{"compound": "baddeleyite-type HfO2", "system": "carbon interstitial defect, total spin moment of 1 μB in the +1 charge state and 0 μB in the 0 charge state", "method": "HISS", "remark": "such barriers missed their lab check, and real ones can be far lower", "classical capture barrier from the configuration-coordinate curves (electron capture at charge +1) [eV]": 0.05, "Marcus capture barrier (electron capture at charge +1) [eV]": 0.05}